Within vdW-DF-cx, a neutral La vacancy (3-fold site) in La5Si2Te (Fmmm) (32-atom cell) is found to have a near-Fermi-level density of states (DOS, window half-width ≈ 0.4 eV) of 1.020 states/eV per atom.

Within r2SCAN+rVV10, monoclinic Co2Pd4Ni5 (C2/m, No. 12) is found to have a near-Fermi-level density of states (DOS, window half-width ≈ 0.4 eV) of 0.953 states/eV per atom, a near-EF spin polarization of -70.60 % and a highest spin magnetic moment among all atomic sites of 2.151 μ_B.

Pd substituting for Ag (site 1 of 2) in Ba2Ag (P31m) (1 in 9) was studied in DFT (PBEsol), where its near-Fermi-level density of states (DOS, window half-width ≈ 0.4 eV) equals 1.076 states/eV per atom.

A neutral vanadium-on-Mo antisite (site 2 of 3) in tetragonal TaVMo6 (P4/mmm, No. 123) (supercell size: 32 atoms) was studied in hybrid DFT (HSE06), where its near-Fermi-level density of states (DOS, window half-width ≈ 0.4 eV) equals 0.423 states/eV per atom.

Within DFT (LDA), a neutral Al vacancy defect (next to 4 Al, 6 Cu and 2 Zr) in monoclinic ZrCu7Al5 (Cm, No. 8) (supercell size: 26 atoms) is found to have a near-Fermi-level density of states (DOS, window half-width ≈ 0.4 eV) of 0.404 states/eV per atom.

Within DFT (PBEsol), a neutral Ir vacancy defect (12-fold site) in hexagonal YIr6Ge3Si (P-6m2, No. 187) (supercell size: 33 atoms) is found to have a near-Fermi-level density of states (DOS, window half-width ≈ 0.4 eV) of 0.371 states/eV per atom.

cubic ZrScAl6 (Fm-3m, No. 225) was studied in r2SCAN+rVV10, where its near-Fermi-level density of states (DOS, window half-width ≈ 0.4 eV) equals 0.319 states/eV per atom.

orthorhombic NbPt3 (Pmmn, No. 59) was studied in DFT (PBEsol), where its near-Fermi-level density of states (DOS, window half-width ≈ 0.4 eV) equals 0.596 states/eV per atom.